When the (221) surface of LiMnPd2 (Fm-3m) is calculated with DFT-r2SCAN, the surface energy σ is 1.42 J/m².
When the (10-13) surface plane of Ba4CaMgH12 (#164) is calculated with DFT-r2SCAN, the surface energy σ is 0.47 J/m².
When the (110) surface plane of monoclinic barium orthotitanate is calculated with DFT-r2SCAN, the surface energy σ is 0.69 J/m².
When the (001) surface plane of FeNiP6 (#12) (no spin) is calculated with DFT-r2SCAN, the surface energy σ is 1.31 J/m².
We ran DFT-r2SCAN on the (110) surface plane of AgInGa14O24 (#1) and found that its surface energy σ is 0.56 J/m².
We ran DFT-r2SCAN on the (21-30) surface of Ti2Re (P-3m1) and found that its surface energy σ is 2.62 J/m².
We ran r2SCAN+rVV10 on the (310) surface of CaO3 (P-421m) and found that its surface energy σ is 1.17 J/m².
We ran DFT-r2SCAN on the (10-10) surface plane of TiTa2N3 (#194) and found that its surface energy σ is 2.32 J/m².
When the (10-12) surface of ZnTi3N2 (P63/mmc) is calculated with DFT-r2SCAN, the surface energy σ is 1.98 J/m².
We ran DFT-r2SCAN on the (100) surface plane of monoclinic bismuth titanate and found that its surface energy σ is 0.86 J/m².
We ran DFT-r2SCAN on the (100) surface plane of W3Ru2SiC (#227) and found that its surface energy σ is 2.84 J/m².
When the (001) surface plane of LaNiSn2 (#63) (no spin) is calculated with DFT-r2SCAN, the surface energy σ is 0.92 J/m².
When the (102) surface plane of K16Hg5Te8 (#123) is calculated with DFT-r2SCAN, the surface energy σ is 0.23 J/m².
We ran r2SCAN+D4 on the (0001) surface of SbS (P-3m1) and found that its surface energy σ is 0.12 J/m².
When the (111) surface of L12 ZrRh3 (Pm-3m) is calculated with DFT-r2SCAN, the surface energy σ is 2.26 J/m².
We ran DFT-r2SCAN on the (110) surface of Sc5Pd9ZnSn4 (I-4) and found that its surface energy σ is 1.29 J/m².